Simulation summary

(101)-oriented alpha-cristobalite SiO₂ with 4.9 Q3 Si-OH surface sites per nm², gain peak (mostly the symmetric C-H stretch of CH3 bonded to C) in the infrared difference spectrum (after less before, reacting groups only, field normal to the surface, 20 cm-1 line width) of the step O-HfCl3* + tBuOH → O-HfCl2(OtBu)* + HCl (earlier: HfCl4 binds at O-H and loses Cl as HCl), cell area 1.6 nm² / r²SCAN+rVV10 (remark: such values missed their lab check in r2SCAN+rVV10; the product may have lower forms) / ν̃_harm 3018 cm⁻¹